{"compound": "Cu2Ag7", "space_group": "I4/mmm", "method": "r2SCAN", "L* (CIELAB colour)": 95, "color coordinate a*": -1, "color parameter b*": 12, "chroma (C*_ab)": 12}
{"compound": "CsMo3S3", "space_group": "P63/m", "method": "r2SCAN", "L* (CIELAB colour)": 65, "color coordinate a*": 0.00, "color parameter b*": -10, "chroma (C*_ab)": 10}
{"compound": "La3NiIn", "space_group": "C2/m", "method": "r2SCAN", "L* (CIELAB colour)": 81, "color coordinate a*": 0.00, "color parameter b*": 3, "chroma (C*_ab)": 3}
{"compound": "MgRhP", "space_group": "Pnma", "method": "r2SCAN", "L* (CIELAB colour)": 69, "color coordinate a*": 5, "color parameter b*": 1, "chroma (C*_ab)": 5}
{"compound": "CaPd2SiAs", "space_group": "I4mm", "method": "r2SCAN", "L* (CIELAB colour)": 73, "color coordinate a*": 7, "color parameter b*": 6, "chroma (C*_ab)": 9}
{"compound": "YNi12B6", "space_group": "R-3m", "method": "r2SCAN", "L* (CIELAB colour)": 78, "color coordinate a*": 0.00, "color parameter b*": 7, "chroma (C*_ab)": 7}
{"compound": "BaRh2GaAs", "space_group": "I4mm", "method": "r2SCAN", "L* (CIELAB colour)": 73, "color coordinate a*": 8, "color parameter b*": 1, "chroma (C*_ab)": 8}
{"compound": "Ca4PdPt", "space_group": "P4/mmm", "method": "r2SCAN", "L* (CIELAB colour)": 88, "color coordinate a*": -11, "color parameter b*": 19, "chroma (C*_ab)": 22}
{"compound": "ZnSc4Se2S", "space_group": "P2/m", "method": "r2SCAN", "L* (CIELAB colour)": 70, "color coordinate a*": 1, "color parameter b*": 7, "chroma (C*_ab)": 7}
{"compound": "PrSi (praseodymium monosilicide)", "space_group": "Pnma", "method": "r2SCAN", "L* (CIELAB colour)": 73, "color coordinate a*": -1, "color parameter b*": 0.00, "chroma (C*_ab)": 1}
{"compound": "Sr2IrAuC", "space_group": "P4/mmm", "method": "r2SCAN", "L* (CIELAB colour)": 75, "color coordinate a*": -2, "color parameter b*": 9, "chroma (C*_ab)": 9}
{"compound": "La2Au6Ga3", "space_group": "R-3c", "method": "r2SCAN", "L* (CIELAB colour)": 80, "color coordinate a*": 0.00, "color parameter b*": 5, "chroma (C*_ab)": 5}
{"compound": "Pd3Bi2Sb2", "space_group": "C2/m", "method": "r2SCAN", "L* (CIELAB colour)": 85, "color coordinate a*": -1, "color parameter b*": 6, "chroma (C*_ab)": 6}
{"compound": "RhPt2Zn", "space_group": "P4/mmm", "method": "r2SCAN", "L* (CIELAB colour)": 87, "color coordinate a*": -1, "color parameter b*": 7, "chroma (C*_ab)": 7}
{"compound": "Na3AuGe4", "space_group": "Pmmn", "method": "r2SCAN", "L* (CIELAB colour)": 70, "color coordinate a*": 4, "color parameter b*": -3, "chroma (C*_ab)": 5}
{"compound": "Ba2AgZn3Al4", "space_group": "P-4m2", "method": "r2SCAN", "L* (CIELAB colour)": 79, "color coordinate a*": 0.00, "color parameter b*": 2, "chroma (C*_ab)": 2}